First-principles data

Q: What does DFT-HSE06 give for trigonal iron gallium sulfide (Fe2Ga2S5) (P-3m1) (-1.2% strain applied along the [11-20] axis) (remark: not the ground state)?
A: The calculated band gap is 1.61 eV.

Task: estimate the DFT-HSE06 result for CsK2InCl6 (R3) (-2% biaxial strain in the (0001) plane).
Answer: calculated band gap 5.26 eV

Task: estimate the r2SCAN+D3(BJ) result for rhombohedral PtSSe (R-3m).
Answer: calculated band gap 0.31 eV

Task: estimate the vdW-DF3-opt1 result for rhombohedral hafnium titanium selenide (Hf2TiSe6) (R-3) (biaxially strained by -3% in the (0001) plane).
Answer: calculated band gap 0.00 eV

Q: What does evGW@r2SCAN give for tetragonal strontium cadmium sulfide (Sr4CdS5) (I4/mmm)?
A: The calculated band gap is 2.93 eV.

Q: What does DFT-HSE06 give for rhombohedral ordered In0.5Al0.5N (R3m) (biaxially strained by -1.6% in the (10-10) plane)?
A: The calculated band gap is 2.01 eV.
As measured, In0.5Al0.5N (alloy, wurtzite, P63mc) has an optical gap of 2.56 eV (film, sputtered on sapphire, degenerate n-type 10^20-10^21 cm-3, Burstein-Moss shifted).

Task: estimate the DFT-HSE06 result for GaAlAs2 (P2/m) (on the lattice of GaAlP2).
Answer: calculated band gap 0.51 eV

Q: What does PBE0 give for rhombohedral ordered Sn0.5Ge0.5S0.25Te0.75 (R3m)?
A: The calculated band gap is 1.05 eV.